DFT results

| Formula | System | Method | Remark | Result |
|---|---|---|---|---|
| Si(100)-p(2×2) (clean, buckled dimers) | Si atom (in Cl3Si; bonded to 3 Cl, and to Si of the surface) of the adsorbed product of the step SiCl3* → SiCl2* + Cl* (earlier: Si2Cl6 dissociates at its bond to SiCl3; SiCl3 = trichlorosilyl), coverage 0.85 per nm² | HSE06 ΔSCF on r²SCAN+rVV10 geometries | its lab check passed, but had no case like this; the product may have lower forms | Si 2p3/2 BE (vs. E<sub>vac</sub> of the adsorbate-free surface, one-point calibration to experiment) 107.44 eV; XPS chemical shift of Si 2p3/2 from the substrate component 3.15 eV |
| amorphous In-Ga-Zn-O (In:Ga:Zn = 4:2:3) | In atom (neighbours O at 2.07, 2.16, 2.19, 2.25 and 2.32 Å; nearest metal Ga at 2.97 Å; 2.25 Å from the defect) at an O vacancy holding one H (charge 0; as H on metal; the missing O was bonded to 2 In and 2 Zn; nearest metals In at 1.9 Å, Zn at 2.2 Å, In at 2.3 Å, Zn at 2.3 Å and In at 3.3 Å) | HSE06 on r²SCAN geometries | not checked against measurements; a learned potential made the glass; this method's Ga and In couplings were 30 to 70% too small in two measured radicals; the isotropic part lacks core polarization; this form is never the stable one in HSE06 | ¹¹⁵In hyperfine tensor average (A<sub>xx</sub> + A<sub>yy</sub> + A<sub>zz</sub>)/3 1058 MHz; smallest-magnitude principal value of the ¹¹⁵In hyperfine tensor 1017 MHz; principal value of A(¹¹⁵In) with the second-largest magnitude 1019 MHz; principal value of A(¹¹⁵In) with the largest magnitude 1138 MHz |
| amorphous In-Ga-Zn-O (In:Ga:Zn = 2:1:3) | O atom (of a hydroxyl; neighbours Ga at 2.00 Å (which has 5 O), Zn at 2.04 Å (4 O), In at 2.35 Å (6 O); H at 0.974 Å; 0.97 Å from the defect) at interstitial H (charge +1; as a hydroxyl; nearest metals Ga at 2.4 Å, In at 2.5 Å, Zn at 2.6 Å, Zn at 2.7 Å and In at 3.2 Å) | r²SCAN with half a core hole | such values missed their lab check; a learned potential made the glass; includes a lasting rearrangement of the glass | oxygen K-edge absorption threshold shift ΔE relative to the same atom in the absence of the defect 1.86 eV; E<sub>centroid</sub>(with defect) − E<sub>centroid</sub>(without defect) for the same atom's O K-edge absorption 1.41 eV |
| amorphous In-Ga-Zn-O (In:Ga:Zn = 2:1:1) | O atom (of a hydroxyl; neighbours Ga at 1.94 Å (which has 4 O), Zn at 2.19 Å (5 O), Zn at 2.31 Å (4 O); H at 0.973 Å; 0.97 Å from the defect) at interstitial H (charge +1; as a hydroxyl; nearest metals Zn at 2.4 Å, Ga at 2.5 Å, In at 2.7 Å, Zn at 2.8 Å and Ga at 3.1 Å), 1 eV broadening, energy scale calibrated to ZnO's measured peak | r²SCAN with half a core hole | such values missed their lab check; a learned potential made the glass | X-ray absorption onset E<sub>onset</sub> at the O K edge (0.25 Mb criterion) 534.56 eV; O K-edge XAS centroid (528–548 eV) 539.83 eV; energy of the sole O K-edge XANES peak 537.5 eV |
| amorphous In-Ga-Zn-O (In:Ga:Zn = 4:1:1) | O atom (bonded to 3 In; 3.43 Å from the defect) at an O vacancy with one H 2.5 Å away (charge -1; as H on metal; the missing O was bonded to 4 In; the metals nearest to the vacant site are In at 1.9 Å, In at 2.0 Å, In at 2.0 Å, In at 2.4 Å and In at 3.7 Å) | r2SCAN | such values missed their lab check; a learned potential made the glass; the structure isn't a minimum in HSE06; it may ionize in a larger cell; metals trap two of the electrons, and in HSE06 such forms are almost never as stable as charge +1; includes a lasting rearrangement of the glass | ¹⁷O NMR quadrupolar coupling parameter C_Q 6.29 MHz; EFG asymmetry parameter η 0.25 |
| amorphous InGaO_x (In/Ga = 1/5) | O atom (bonded to 1 In and 2 Ga; 2.91 Å from the defect) at an O vacancy (charge +2; the missing O was bonded to 1 In and 2 Ga; nearest metals Ga at 2.1 Å, In at 2.3 Å, Ga at 3.1 Å, Ga at 3.5 Å and In at 3.6 Å) | LAK on r²SCAN geometries | such values missed their lab check; a learned potential made the glass | ¹⁷O NMR quadrupolar coupling parameter C_Q 4.07 MHz |
| OH-terminated α-cristobalite SiO<sub>2</sub>(101) with 4.9 single Si-OH groups per nm² | gain peak (mostly the C-H stretch of CH bonded to two C and Hf) in the infrared difference spectrum (after less before, reacting groups only, field normal to the surface, 20 cm-1 line width) of the step O-H* + HfCp2Me2 → O-Hf(C5H5)2Me* + CH4, 1.6 nm² cell | r²SCAN+rVV10 | not checked against measurements; the product may have lower forms | integrated absorption intensity A gained per cell, as for one IR line of equal height 2.7 km/mol |
| interstitial O near the interface of HfO2/SiO2 on Si(110) | 3.5 Å into the amorphous HfO2 from interface 3, the second interface of SiO2 with HfO2, bonded to 1 Hf + 1 Si at charge 0, bonded to 2 Hf + 1 Si at charge -2 | HSE06 | one site in one model; shallow levels aren't counted; its depth differs with its charge | stable defect charge state q from VBM to CBM of Si -2 e |